Within DFT (r2SCAN), orthorhombic K$_{2}$BiI$_{5}$O$_{15}$ [Aem2, #39] is found to have a bismuth electric field gradient (V$_{zz}$) of -8.71 ×10²¹ V/m², an asymmetry parameter of the electric field gradient at Bi of 0.64, a Bi quadrupolar coupling magnitude of 88.9 MHz and a frequency of the uppermost Bi NQR line of 14.3 MHz.

Within r²SCAN+U, LiHf2VF11 [C2/m] is found to have a lithium electric field gradient (V$_{zz}$) of -0.198 ×10²¹ V/m², an asymmetry parameter of the electric field gradient at Li of 0.77, a Li quadrupolar coupling magnitude of 0.191 MHz, a frequency of the uppermost Li NQR line of 0.105 MHz, a hafnium electric field gradient (V$_{zz}$) of 19.3 ×10²¹ V/m² and an asymmetry parameter of the electric field gradient at Hf of 0.31.